We ran HSE06 + Boltzmann transport with a constant relaxation time on rocksalt LaTe [#225] (r2SCAN-optimized geometry) (remark: the same calculation in r2SCAN missed its lab check on Hall coefficients for a constant mean free path; without dispersion, so weakly bound layers or chains may lie too far apart) and found that its ordinary Hall effect (OHE) coefficient at 295 K (weak field, negative for electrons) is -3.60 ×10⁻¹⁰ m³/C.

When Mg2Ni3Si [R-3m] (r2SCAN structure) is calculated with HSE06 + Boltzmann transport with a constant relaxation time (remark: the same calculation in r2SCAN missed its lab check on Hall coefficients for a constant mean free path; a component's sign depends on the scattering that is assumed; so anisotropic that a polycrystal's value can lie far from the mean), the ordinary R$_H$ (B ∥ a, B → 0, 295 K) is -1.44 ×10⁻¹⁰ m³/C, the low-field ordinary Hall coefficient R$_H$ at 295 K for B ∥ c is 0.406 ×10⁻¹⁰ m³/C and the direction-averaged initial slope dρ_H/dB of the ordinary Hall resistivity at 295 K (negative if electron-like) is -0.823 ×10⁻¹⁰ m³/C.

We ran PBEsol + Boltzmann transport with a constant relaxation time on TaNiB (tantalum nickel boride) [#63] (relaxed using the r2SCAN functional, c the shortest axis and b the longest) (remark: the same calculation in r2SCAN missed its lab check on Hall coefficients for a constant mean free path; a component's sign depends on the scattering that is assumed; so anisotropic that a polycrystal's value can lie far from the mean) and found that its ordinary R$_H$ (B ∥ a, B → 0, 295 K) is 2.56 ×10⁻¹⁰ m³/C, its ordinary R$_H$ (B ∥ b, B → 0, 295 K) is -0.366 ×10⁻¹⁰ m³/C, its low-field ordinary Hall coefficient R$_H$ at 295 K for B ∥ c is -0.351 ×10⁻¹⁰ m³/C and its direction-averaged initial slope dρ_H/dB of the ordinary Hall resistivity at 295 K (negative if electron-like) is 0.614 ×10⁻¹⁰ m³/C.

We ran LAK + Boltzmann transport with a constant mean free path on ScPtGe (scandium platinum germanide) [#62] (structure optimized with r2SCAN, axes chosen so that c > a > b) (remark: the same calculation in r2SCAN missed its lab check; so anisotropic that a polycrystal's value can lie far from the mean) and found that its ordinary R$_H$ (B ∥ a, B → 0, 295 K) is 3.40 ×10⁻¹⁰ m³/C, its ordinary R$_H$ (B ∥ b, B → 0, 295 K) is 2.40 ×10⁻¹⁰ m³/C, its low-field ordinary Hall coefficient R$_H$ at 295 K for B ∥ c is 1.87 ×10⁻¹⁰ m³/C and its direction-averaged initial slope dρ_H/dB of the ordinary Hall resistivity at 295 K (negative if electron-like) is 2.56 ×10⁻¹⁰ m³/C.